Simulation summary

- SnSi4Ge5 [Imm2], +6.75% shear strain between [100] and [001]: DFT (r2SCAN) energy relative to the unstrained cell 21.89 meV/atom, shear stress 4.557 GPa
- RuO4 [C2/c], -2% biaxial strain in the (100) plane: r2SCAN+D3(BJ) energy relative to the unstrained cell 2.021 meV/atom, mean in-plane stress, positive in tension -0.824 GPa
- dimolybdenum trisulfide [P2$_{1}$/m, No. 11], +0.75% (001) biaxial strain: PET-MAD-S 1.6 (machine-learned potential) energy relative to the unstrained cell 0.870 meV/atom, mean in-plane stress, positive in tension 1.094 GPa
- LiSc$_{2}$BiO$_{6}$ [R3, No. 146], -0.75% (0001) biaxial strain: PET-OMAD-S (machine-learned potential) energy relative to the unstrained cell 0.990 meV/atom, mean in-plane stress, positive in tension -1.844 GPa
- Na2Sc2As2O [I4/mmm], +3.6% uniaxial strain along [001]: SevenNet-l3i5 (machine-learned potential) energy relative to the unstrained cell 5.017 meV/atom, uniaxial stress, positive in tension 1.978 GPa
- Ru$_{4}$Cu [Immm, No. 71], +1.2% (001) biaxial strain: PET-OMat-S (machine-learned potential) energy relative to the unstrained cell 5.776 meV/atom, mean in-plane stress, positive in tension 5.533 GPa
- TaTi$_{3}$C$_{2}$Ge$_{2}$ [Pmm2, No. 25], under uniaxial strain of -1.6% in the [001] direction: DFT (r2SCAN) energy relative to the unstrained cell 3.052 meV/atom, uniaxial stress, positive in tension -4.040 GPa
- Ti$_{3}$Te$_{4}$ [R$\bar{3}$, No. 148], +2% (0001) biaxial strain: DFT (PBEsol) energy relative to the unstrained cell 1.686 meV/atom, mean in-plane stress, positive in tension 0.528 GPa
- TaNb2Mo8 [C2/m], +2% biaxial strain in the (001) plane, other dimensions held: DFT (r2SCAN) (remark: doubtful) energy relative to the unstrained cell 21.13 meV/atom
- tetragonal SrTiO3 [I4/mcm], +1.5% biaxial strain in the (110) plane: rigid-ion Morse (force field) (remark: doubtful) energy relative to the unstrained cell 4.135 meV/atom, mean in-plane stress, positive in tension 3.576 GPa
- TiNi2Pt [P4/mmm], +3% biaxial strain in the (001) plane, other dimensions held: PET-MAD-S 1.6 (machine-learned potential) energy relative to the unstrained cell 32.32 meV/atom, mean in-plane stress, positive in tension 12.70 GPa
- AlAsSSe$_{3}$ [P1, No. 1], under uniaxial strain of -0.8% in the [010] direction: DFT (r2SCAN) energy relative to the unstrained cell 0.095 meV/atom, uniaxial stress, positive in tension -0.145 GPa
- Ag$_{2}$SnSSe$_{2}$ [Cmc2$_{1}$, No. 36], +2.25% [010]/[100] shear strain: PET-MAD-S 1.6 (machine-learned potential) energy relative to the unstrained cell 0.280 meV/atom, shear stress 0.150 GPa
- Nb$_{3}$Ir [Pm$\bar{3}$n, No. 223], -1.2% (111) biaxial strain: MACE-MPA-0 (machine-learned potential) energy relative to the unstrained cell 4.698 meV/atom, mean in-plane stress, positive in tension -3.604 GPa
- CdHg3Te4 [Pmn21], -2.25% biaxial strain in the (001) plane, other dimensions held: GAM energy relative to the unstrained cell 9.572 meV/atom, mean in-plane stress, positive in tension -1.612 GPa
- NbIr [P4/mmm, No. 123], under uniaxial strain of +1% in the [001] direction: DFT-LDA (remark: doubtful) energy relative to the unstrained cell 1.718 meV/atom
- Ti4Mn3Fe [P4/mmm], +2% biaxial strain in the (100) plane: DFT (r2SCAN) (remark: doubtful) energy relative to the unstrained cell 11.66 meV/atom
- La5As4Bi [I4/mmm], -2% uniaxial strain along [110]: SevenNet-0 (machine-learned potential) energy relative to the unstrained cell 4.743 meV/atom, uniaxial stress, positive in tension -2.525 GPa
- PbGe$_{3}$SSe$_{3}$ [Cm, No. 8], under uniaxial strain of -1.5% in the [010] direction: r2SCAN+rVV10 energy relative to the unstrained cell 0.983 meV/atom, uniaxial stress, positive in tension -0.867 GPa
- GaB$_{2}$As$_{3}$ [P6$_{3}$mc, No. 186], -1% (0001) biaxial strain: PET-OMat-S (machine-learned potential) energy relative to the unstrained cell 2.097 meV/atom, mean in-plane stress, positive in tension -2.026 GPa
- Co$_{2}$AgNi$_{5}$ [P2, No. 3], +0.75% (001) biaxial strain: EAM (force field) energy relative to the unstrained cell 1.119 meV/atom, mean in-plane stress, positive in tension 1.950 GPa
- Li$_{2}$Ba$_{2}$BiSb [Imma, No. 74], +1% (001) biaxial strain: DFT (r2SCAN) energy relative to the unstrained cell 0.966 meV/atom, mean in-plane stress, positive in tension 0.584 GPa
- Pb6Cd4Se4TeS5 [Pm], -4.5% uniaxial strain along [100], other dimensions held: SevenNet-0 (machine-learned potential) energy relative to the unstrained cell 10.11 meV/atom, uniaxial stress, positive in tension -2.656 GPa
- ordered K0.5Rb2.5AgBr2 [#12], -2.25% axial strain along [100] at fixed cross-section: DFT (PBEsol) energy relative to the unstrained cell 1.266 meV/atom, uniaxial stress, positive in tension -0.451 GPa